DD-RSH-CAM run on 4H-silicon carbide, Si-site B, at the 2b Wyckoff position with 4 C nearest neighbours, average distance 1.89 Å (remark: this charge state isn't settled) finished: distance from the B atom to its nearest neighbour, C (charge +1) = 1.64 Å, displacement of the B atom from the lattice site (charge +1) = 0.42 Å, distance from the B atom to its nearest neighbour, C (charge 0) = 1.74 Å, displacement of the B atom from the lattice site (charge 0) = 0.03 Å
LDA run on rutile TiO2 supercell (8 formula units) with 2 In substituting for Ti and 2 F for O, lowest arrangement found, stress-free, space group Amm2, the ideal rutile cell's axes a ≤ b, single domain at 0 K and fixed strain (remark: the same calculation in r2SCAN+rVV10 missed its lab check; undoped rutile TiO2 comes out much too soft) finished: mean static permittivity = 48.5, static permittivity along a = 54.1, static permittivity along b = 54.1, static permittivity along c = 37.3
RPA@PBEsol//r²SCAN+rVV10 run on OH on unpassivated, bare Pd(111), associative (non-dissociative) adsorption at 0.95 nm⁻² finished: adsorption energy (negative if bound) = -2.25 eV
B2GP-PLYP-D3(BJ)//ωB97X-D3(BJ) run on gas-phase dissociative ionization e⁻ + PMe2(NCO) → PMe(NCO)⁺ + CH3 + 2 e⁻ (remark: not checked against measurements) finished: thermochemical threshold energy at 0 K = 10.80 eV